First-principles data

Crystal, Space group, Method, Bulk modulus [GPa]
Cd2Zn4STeSe4, Cm, Stillinger-Weber (force field), 68
orthorhombic ScNiGa₂, #63, PET-OMat-S (machine-learned potential), 104
orthorhombic Ba₂Ag₄Sn₃Ge, #38, PET-MAD-S 1.6 (machine-learned potential), 51
cubic CoPtSi, #216, MACE-MPA-0 (machine-learned potential), 181